Computed values

| formula | symmetry | system | method | remark | result |
|---|---|---|---|---|---|
| diamond cubic silicon | - | Vac_Si–C_Si, C3v-symmetric defect, net charge +1 | DFT-r2SCAN | - | mean distance from C to 3 Si neighbours (for the defect's C, 64-site cell, one k-point) 1.922 Å; net spin moment 1 μB |
| slab model of the orthorhombic Pca21 HfO₂ (011) surface (free-standing, 8 cation layers) | - | polar axis [001], HF-covered surfaces (1 HF/37 Å² each) | r2SCAN+rVV10 | not checked against measurements; it may have no barrier to the lower form; only metastable | mean bond length of F bound to 1 cation (at the polarization's positive face) 1.92 Å; mean Bader charge of F bound to 1 cation (at the polarization's positive face) -0.71 e; mean bond length of O bound to 3 cations (at the polarization's positive face) 2.10 Å; mean Bader charge of O bound to 3 cations (at the polarization's positive face) -1.30 e; mean bond length of OH bound to 2 cations (at the polarization's positive face) 2.20 Å; mean Bader charge of OH bound to 2 cations (at the polarization's positive face) -0.70 e |
| amorphous SiO₂ with 4.1 OH/nm² | - | methoxo(methyl)bis(methylcyclopentadienyl)hafnium adsorbed on a full inhibitor layer of acetic acid (bound by AcOH + OH* → C2H3O2* + H2O; 3.4 per nm²), 1.45 nm² supercell | r2SCAN+rVV10 | one patch of a glass that a learned potential made; the slab has a lower form | shortest distance from the molecule's H to an inhibitor's O 2.38 Å; height of the precursor's Hf above the undisturbed layer's top heavy atom 1.2 Å; net Bader charge of the adsorbed molecule 0.02 e |
| tantalum | Im3̄m, #229 | V_Ta at the peak of the γ-line for 1/2[11̄1] shear on the (110) plane | DFT-r2SCAN | - | relaxation volume (far from the fault) -7.9 Å³ |
| SiH₂CH₃(a) → CH₃(a) + SiH₂(a) on the Si-terminated (111) surface of TiSi₂ with the C54 structure | - | - | r2SCAN+rVV10//rev-vdW-DF2 | not checked against measurements | reaction energy (each species adsorbed separately) 0.23 eV |
| Si-terminated Mo₃Si(110) with one Mo atom 2.4 Å below the surface replaced by Cu | - | - | rev-vdW-DF2 | this method missed its lab check on pure metals | substitution energy (Cu taken from solid Cu, Mo returned to solid Mo) 1.34 eV; segregation energy (from the like site 4.1 Å deep, negative if this site is favored) -0.39 eV |
| gaseous SnF4(C2H4) | - | name: (ethylene)tetrafluorotin | ωB97M-V//ωB97X-D3(BJ) | - | C 2p share of the orbital emptied by vertical ionization 80 %; F 2p share of the orbital emptied by vertical ionization 15 %; share of the orbital emptied by vertical ionization that lies outside the free atoms' occupied shells 4 %; root-mean-square radius of the orbital emptied by vertical ionization 1.6 Å |
| amorphous oxide of In and Ga in the atomic ratio 3:1 | - | In atom (bonded to 5 O; to 6 O without the defect; 2.29 Å from the defect) at an O vacancy (charge +2; the missing O was bonded to 4 In; nearest metals In at 2.3 Å, In at 2.3 Å, In at 2.5 Å, In at 3.0 Å and In at 3.2 Å) | DFT-r2SCAN | such values missed their lab check, which had only other elements; a learned potential made the glass; includes a lasting rearrangement of the glass | quadrupole coupling C_Q of ¹¹⁵In 155 MHz; field-gradient asymmetry η 0.59 |
| pyridine adsorbed on fluorinated rutile SnO2(110), with 4.7 terminal F and 4.7 bridging F per nm² | - | undissociated, 0.78 molecules/nm² | r2SCAN+rVV10 | - | deformation energy of the surface 1.18 eV; deformation energy of the adsorbate 0.05 eV; interaction energy of the deformed adsorbate and surface -2.48 eV; nonlocal dispersion term of the adsorption energy -0.36 eV |
| clean (110) surface of molybdenum | - | reaction Ru(EtCp)2 → C14H17Ru* + H* (by C-H scission; Ru(EtCp)2 = bis(ethylcyclopentadienyl)ruthenium) at a full inhibitor layer of 3-hexyne (bound by hexyne → C6H9* + ½ H2; 3.3 per nm²), less one molecule per cell,, A = 1.54 nm², P = 10 Pa | transition-state theory on optB88-vdW//r2SCAN+rVV10 | not checked against measurements; assumes that the H is carried off; with estimated vibrations | log10 of the net rate per site in s⁻¹, ignoring competing reactions (150 °C) 2.1; log10 of the net rate per site in s⁻¹, ignoring competing reactions (250 °C) 1.4; log10 of the net rate per site in s⁻¹, ignoring competing reactions (350 °C) 1.0 |
| gas-phase reaction TaF₅ + HI → TaF₄I + HF | - | - | ωB97X-D3(BJ) | - | Ta-I distance (new bond in the first product) 2.60 Å; Ta-I Mayer bond order (new bond in the first product) 1.23; Hirshfeld charge on the Ta in the first product 0.86 e; H-F distance (new bond in the second product) 0.93 Å; H-F Mayer bond order (new bond in the second product) 0.97 |
| amorphous 3:1:2 indium-gallium-zinc oxide | - | Ga atom (bonded to 4 O; 3.95 Å from the defect) at interstitial H (charge -1; as H on metal; nearest metals In at 1.7 Å, Ga at 2.9 Å, In at 3.0 Å, In at 3.4 Å and In at 3.4 Å) | DFT-r2SCAN | such values missed their lab check; a learned potential made the glass; usually not the lowest form at this charge | quadrupole coupling C_Q of ⁷¹Ga -18.5 MHz; field-gradient asymmetry η 0.73 |